First-principles data

yttrium aluminum garnet (Y3Al5O12), N-for-O substitution
functional: HSE
remark: the host's gap may be too narrow; not checked against measurements
(4+/3+) level relative to the valence band maximum: 1.57 eV
(4+/3+) level's depth below the conduction band minimum: 4.72 eV
(3+/0) level relative to the valence band maximum: 1.67 eV
(3+/0) level's depth below the conduction band minimum: 4.61 eV

wurtzite GaN, Ca-for-Ga substitution paired with a F-for-N substitution, charge state +1
functional: r²SCAN
remark: such values missed their lab check
initial-state ΔBE(N 1s) vs. defect-free crystal (single atom at r = 2.8 Å from defect center): -0.58 eV
initial-state contribution to the N 1s XPS binding-energy shift from the pristine crystal, averaged over 2 atoms 2.9 Å from the defect centre: -0.69 eV
initial-state ΔBE(N 1s) vs. defect-free crystal (single atom at r = 3.0 Å from defect center): 0.80 eV
initial-state contribution to the N 1s XPS binding-energy shift from the pristine crystal, averaged over 2 atoms 3.2 Å from the defect centre: 0.73 eV
initial-state contribution to the N 1s XPS binding-energy shift from the pristine crystal, averaged over 2 atoms 3.3 Å from the defect centre: 0.69 eV
initial-state contribution to the N 1s XPS binding-energy shift from the pristine crystal, averaged over 2 atoms 3.6 Å from the defect centre: 0.66 eV

Cr on free-standing pristine 1L 1H-WSe2 under +6% biaxial strain (tensile), at the site of strongest binding
functional: r2SCAN+rVV10
perpendicular distance from the mid-plane of the sheet: 0.00 Å
Bader effective charge of Cr, positive for electron loss: 0.81 e
site-projected moment of Cr (Hirshfeld scheme): 1.50 μB
N↑ − N↓: 2 μB
distance of closest approach between Cr and W atoms: 2.42 Å
distance of closest approach between Cr and Se atoms: 2.53 Å

ZnO with 25% cation-site Be doping in the layered-hexagonal (h-BN-type) phase, layers held planar, -1% biaxial strain relative to the wurtzite phase's (0001) plane, one Zn36Be12O48 SQS cell
functional: r2SCAN+rVV10
remark: not checked against measurements
relative energy with respect to the wurtzite film: 266.5 meV per formula unit